Calculated properties

[DFT-r2SCAN] As1 Fe1 Nb1 in P-62m, hexagonal (remark: not the ground state; doubtful: it relaxed to a cell whose proportions differ from the given one's by over 8%): volume = 14.5 Å^3/atom